Co in hcp Ru at the symmetric tilt grain boundary with boundary plane (10-12) and rotation axis [1-210], X_Ru substitutional at the GB, distance to GB plane 1.9 Å, one X atom per 0.69 nm²; r2SCAN meta-GGA (remark: this method missed its lab check); segregation energy from a substitutional site in bulk Ru (negative if bound): -0.21 eV
clean Mo(110) surface, reaction SiMe3(NHSiMe3) → SiMe3* + NHSiMe3* (SiMe3(NHSiMe3) = hexamethyldisilazane), 1.12 nm² supercell; optB88-vdW//r2SCAN+rVV10 (remark: r2SCAN+rVV10 missed its lab check on barriers; from a constrained structure, not a true saddle); activation barrier (from the adsorbed state): 0.16 eV; transition-state energy (relative to the separated reactants): -0.76 eV
amorphous InGaZnO4 (a-InGaZnO4), Ga atom (bonded to 4 O; 3.27 Å from the defect) at an O vacancy holding two H (charge 0; as two H on metals; the missing O was bonded to 1 In, 1 Ga and 1 Zn; nearest metals Ga at 1.8 Å, Zn at 2.2 Å, In at 2.3 Å, Zn at 2.8 Å and Ga at 3.6 Å); r2SCAN meta-GGA (remark: not checked against measurements; a learned potential made the glass; includes a lasting rearrangement of the glass; with the core hole its sign may differ); initial-state Ga 1s binding-energy shift (relative to its element's mean in the defect-free film): -0.36 eV; initial-state Ga 1s binding-energy shift (relative to the same atom without the defect): -0.10 eV
aqueous [MoO2(OH)2(H2O)], trigonal bipyramidal, singlet; B3LYP-D4/C-PCM with 12 explicit outer waters; mean bond length from Mo to oxo: 1.708 Å; mean bond length from Mo to hydroxide: 1.882 Å; mean bond length from Mo to water: 2.468 Å; mean number of hydrogen bonds donated to the outer waters: 4; mean number of hydrogen bonds accepted from the outer waters: 5